First-principles data

r²SCAN run on PtGeSb [P21/c], (001) surface, 11.7 Å film (remark: doubtful: it includes the strain energy of another functional's geometry) finished: surface energy = 0.95 J m⁻²
PBEsol run on monoclinic Ni4Au2Sn7 [C2/m, No. 12], (100) facet, slab thickness = 6.6 Å finished: surface energy = 1.02 J m⁻²
WC run on tetragonal Na4SnSe4 [P-42_1c, No. 114], (001) facet, slab thickness = 3.6 Å (remark: doubtful: it includes the strain energy of another functional's geometry) finished: surface energy = 0.33 J m⁻²
HSE06 run on Ru4FeIr4 [I4/mmm], (101) surface, 3.4 Å film (remark: doubtful: it includes the strain energy of another functional's geometry) finished: surface energy = 2.97 J m⁻²
PBEsol run on hexagonal HfZrAsP [P-6m2, No. 187], (11-20) facet, slab thickness = 9.2 Å finished: surface energy = 1.91 J m⁻²
PBEsol run on orthorhombic CeIrSb [Pnma, No. 62], (010) facet, slab thickness = 4.5 Å finished: surface energy = 1.13 J m⁻²
SevenNet-l3i5 (machine-learned potential) run on Ac4CoCl5 [Immm], (100) surface, 8.0 Å film finished: surface energy = 0.26 J m⁻²
PBEsol run on Mo2Si3C5 [Imm2], (010) surface, 15.3 Å film finished: surface energy = 1.53 J m⁻²
rigid-ion Morse (force field) run on orthorhombic ZrTi2SiO8 [Cmmm, No. 65], (010) facet, slab thickness = 9.7 Å finished: surface energy = 1.81 J m⁻²
PBEsol run on monoclinic CoPt2Ge4 [C2/m, No. 12], (110) facet, slab thickness = 9.5 Å finished: surface energy = 1.29 J m⁻²
LDA run on tetragonal W2Mo5 [I4/mmm, No. 139], (101) facet, slab thickness = 9.3 Å (remark: doubtful: it includes the strain energy of another functional's geometry) finished: surface energy = 3.82 J m⁻²
r2SCAN+SOC run on monoclinic Sr3Au2Ga4 [C2/m, No. 12], (110) facet, slab thickness = 8.3 Å (remark: doubtful: it includes the strain energy of another functional's geometry) finished: surface energy = 0.87 J m⁻²
LDA run on orthorhombic Hf4CN [Cmmm, No. 65], (010) facet, slab thickness = 3.8 Å (remark: doubtful: it includes the strain energy of another functional's geometry) finished: surface energy = 2.61 J m⁻²
r²SCAN run on cubic MgYPdAg [F-43m, No. 216], (110) facet, slab thickness = 16.8 Å finished: surface energy = 1.01 J m⁻²
HSE06 run on trigonal Ga3NPSb [P3m1, No. 156], (11-20) facet, slab thickness = 3.7 Å (remark: doubtful: it includes the strain energy of another functional's geometry) finished: surface energy = 0.07 J m⁻²
PBEsol run on LaAgO [P4/nmm], (100) surface, 10.0 Å film finished: surface energy = 0.75 J m⁻²
PBEsol run on SrMgAg2Ga2 [P-3m1], (10-10) surface, 11.6 Å film finished: surface energy = 1.12 J m⁻²
MS-PBEl run on LaPdZnGe2 [I-4m2], (100) surface, 6.3 Å film (remark: doubtful: it includes the strain energy of another functional's geometry) finished: surface energy = 1.25 J m⁻²
optPBE-vdW run on tetragonal V3Mn2Co [P4/mmm, No. 123], (110) facet, slab thickness = 8.1 Å (remark: doubtful: it includes the strain energy of another functional's geometry) finished: surface energy = 2.73 J m⁻²
r2SCAN+rVV10 run on monoclinic ZrSnO4 [C2/c, No. 15], (001) facet, slab thickness = 3.8 Å finished: surface energy = 1.22 J m⁻²
r2SCAN+SOC run on monoclinic Y2RhSn [P2_1/m, No. 11], (010) facet, slab thickness = 3.9 Å (remark: doubtful: it includes the strain energy of another functional's geometry) finished: surface energy = 1.16 J m⁻²
HSE06 run on tetragonal RhPt4Al5 [P4/m, No. 83], (101) facet, slab thickness = 11.3 Å (remark: doubtful: it includes the strain energy of another functional's geometry) finished: surface energy = 1.65 J m⁻²
LDA run on Nb2Ru [I4/mmm], (001) surface, 19.1 Å film (remark: doubtful: it includes the strain energy of another functional's geometry) finished: surface energy = 3.44 J m⁻²
HSE06 run on monoclinic Cd2P3I [C2/c, No. 15], (010) facet, slab thickness = 4.6 Å finished: surface energy = 0.66 J m⁻²